Simulation summary

crystal & symmetry & case & theory & result \\
\hline
rhombohedral Zn$_2$AlBiO$_6$ & R3 & - & DSH & onset energy of strong light absorption (abs. coeff. 10/μm) 3.660 eV; reflectivity at 589 nm 15.07 %; 589 nm refractive index 2.269; extinction coefficient κ (λ = 589 nm) 0.000; 193 nm refractive index 1.906; extinction coefficient κ (λ = 193 nm) 0.552 \\
IrRh6Cd & P4/mmm & - & r2SCAN+SOC & average volume per atom 14.4 A^3/atom \\
monoclinic In$_2$Si$_2$O$_7$ & C2/m & uniaxially strained by +2% along [001], zero transverse strain & PBEsol & E(ε) − E(0) 3.054 meV per atom; uniaxial stress (tension positive) 4.493 GPa \\
Ti2W7 & P-3m1 & +3.6% uniaxial strain along [1-100] & EAM (force field) & E(ε) − E(0) 19.77 meV per atom; uniaxial stress (tension positive) 10.52 GPa \\